Computed values

Calculations on the aqueous cleavage of the Si-Cl bond of Si(OSiH3)(OH)2-Cl (a cluster model of SiO2 with leftover Cl) by water (helped by HF) (3 further explicit waters, etchant at 1 mol/L, associative path) with ωB97M-V/SMD//B3LYP-D4 (remark: this method missed its lab check) yield an electronic energy of the reactant complex relative to the isolated reactants of -48.4 kJ mol⁻¹, a TS1 electronic energy relative to infinitely separated reactants (Si-O bond forming, H transferring) of -20.7 kJ mol⁻¹, an electronic energy ΔE of the addition intermediate referenced to the free reactants of -39.5 kJ mol⁻¹, an E_elec(TS2, Si–Cl breaking and H transfer) − E_elec(separated reactants) of -37.0 kJ mol⁻¹ and an electronic energy of the exit-channel complex relative to the separated-reactant asymptote of -72.7 kJ mol⁻¹.

With scalar-relativistic r²SCAN, we obtain for an isolated pair of neutral Mn and Kr atoms (lowest electronic state found, spin-unrestricted) a mean-square total spin ⟨S²⟩ at a distance of 2 Å of 8.80, a mean-square total spin ⟨S²⟩ at a distance of 2.2 Å of 8.80, a mean-square total spin ⟨S²⟩ at a distance of 2.4 Å of 8.80, a mean-square total spin ⟨S²⟩ at a distance of 2.6 Å of 8.79, a mean-square total spin ⟨S²⟩ at a distance of 2.8 Å of 8.79 and a mean-square total spin ⟨S²⟩ at a distance of 3 Å of 8.78.

Calculations on O_i defect in amorphous In-Ga-Zn oxide, cation ratio In:Ga:Zn = 2:1:2 (at a site where it rests at charge 0 as a peroxide ion, with O bonded to Zn at 1.99 Å, Zn at 1.99 Å, and O bonded to Zn at 1.96 Å, In at 2.24 Å) with DD-PBE0 (remark: a learned potential made the glass; not checked against measurements, and a related check on crystals missed; one site in one model) yield a (0/2-) level's depth below the conduction band minimum of 0.91 eV and a (0/2-) level relative to the valence band maximum of 2.31 eV.

With r²SCAN+rVV10, we obtain for AlMe3 adsorbed on Si(111), with one Cl on each top Si atom (coverage 0.87 per nm², intact) (remark: not checked against measurements; counts from the monomer, though the vapour can be largely dimers; at best metastable, as a reacted form is lower in r2SCAN+rVV10) a binding energy to the surface (negative if bound) of -0.38 eV.

With transition-state theory on r²SCAN+rVV10, we obtain for the reaction [C6H5N]H* + Ru(EtCp)2 → [C6H5N]Ru(EtCp)* + EtCpH (Ru(EtCp)2 = bis(ethylcyclopentadienyl)ruthenium) at a full inhibitor layer of aniline (bound by aniline + OH* → C6H6N* + H2O; 2.7 per nm²), less one molecule per cell, on amorphous TiO2 film surface with an areal OH density of 4.1/nm² (1.46 nm² cell, gas at 10 Pa) (remark: not checked against measurements; an unconfirmed saddle; one patch of a glass that a learned potential made; the separated products may be too high; with estimated vibrations) a log10(net TOF / s⁻¹) at 150 °C, without competing reactions of -15.2, a log10(net TOF / s⁻¹) at 250 °C, without competing reactions of -12.4 and a log10(net TOF / s⁻¹) at 350 °C, without competing reactions of -10.4.

Calculations on the ruthenium silicide Ru2Si (Pnma) (0.2 at.% excess Si) with PBEsol + transition-state theory with r²SCAN vibrations (remark: the same calculation in r2SCAN missed its lab check on diffusion in compounds; a lower path may exist) yield a local Arrhenius slope −kB ∂ln D/∂(1/T) at 300 °C for net-transport, non-tracer D of whole formula units along b of 2.82 eV, a common logarithm of the b-axis net-transport diffusivity (not the tracer value) of whole formula units in cm²/s at 100 °C of -41.6, a common logarithm of the b-axis net-transport diffusivity (not the tracer value) of whole formula units in cm²/s at 300 °C of -28.0 and a common logarithm of the b-axis net-transport diffusivity (not the tracer value) of whole formula units in cm²/s at 400 °C of -24.4.

With ωB97M-V//ωB97X-D3(BJ), we obtain for gaseous Sn(acac)⁻ (triplet, anion of: (acetylacetonato)tin) (remark: the singlet is spin-contaminated, so the true gap is probably about twice this; a ground state's spin is unsure) a relative electronic energy of the singlet (triplet = 0) of 0.03 eV.

With rev-vdW-DF2, we obtain for surface-bound SiCl on (10-11)-oriented hexagonal MoSi2 with silicon termination a shortest bond from adsorbate Si to surface Si of 2.45 Å, a minimum adsorbate–surface Si–Mo distance of 2.58 Å and a d_Si–Cl of the adsorbed species of 2.08 Å.

Calculations on Ta2B (I4/mcm) (r2SCAN structure) with LAK + Boltzmann transport with a constant relaxation time (remark: the same calculation in r2SCAN missed its lab check on Hall coefficients for a constant mean free path; the lattice has imaginary phonons at 295 K in one or more functionals; so anisotropic that a polycrystal's value can lie far from the mean) yield an initial slope dρ_H/dB of the ordinary Hall resistivity for B ∥ a at 295 K (negative if electron-like) of -1.03 ×10⁻¹⁰ m³/C, an initial slope dρ_H/dB of the ordinary Hall resistivity at 295 K for B ∥ c (negative if electron-like) of 1.79 ×10⁻¹⁰ m³/C and an orientation-averaged normal Hall coefficient at 295 K (low field, negative for n-type conduction) of -0.092 ×10⁻¹⁰ m³/C.

Calculations on the reaction [C2H3O2]* + HfCpCl3 → Cl* + [C2H3O2]Hf(C5H5)Cl2 (HfCpCl3 = trichloro(cyclopentadienyl)hafnium) at a full inhibitor layer of acetic acid (bound by AcOH + NH2* → C2H3O2* + NH3; 4.3 per nm²), less one molecule per cell, on amorphous Si3N4 film surface with NH2 and NH site densities of 4.3 and 4.3 nm⁻², respectively (1.16 nm² cell) with rev-vdW-DF2//r²SCAN+rVV10 (remark: not checked against measurements; its edge-sharing tetrahedra may be unusually reactive; one patch of a glass that a learned potential made; the slab has a lower form) yield a ΔE‡ relative to the separated reactants of 0.74 eV, an activation energy from the adsorbed state of 1.91 eV, a final-state energy with products adsorbed, relative to reactants at infinite separation of -0.69 eV and a ΔE_rxn (separated reactants → separated products) of 0.08 eV.

With hybrid DFT (HSE06), we obtain for Ru on Al's site in YAG (Y3Al5O12) (Ia-3d) (on the 16a site with 6 O neighbours at a mean 1.92 Å) a nearest-neighbor Ru-O distance (charge state -1) of 2.12 Å and an off-centre displacement of the Ru atom at charge -1 of 0.00 Å.

With DFT-LDA, we obtain for Sc-substituted polar orthorhombic Hf0.5Zr0.5O2 with Sc on 6.25% of cation sites and 1.56% of the O sites vacant to compensate it ((001) film at 0% biaxial strain, one quasi-random Hf15Zr15Sc2O63 cell) (remark: not checked against measurements) an a lattice parameter of 5.187 Å, a b-axis lattice parameter of 4.996 Å and a lattice constant c of 5.024 Å.